Computed values

## Cs3Ba (Fm-3m)
DFT (PBEsol) results
remark: doubtful: the cell and its end members may not have kept one structure
energy of mixing from Ba and Cs in the Im-3m structure: 161.9 meV/atom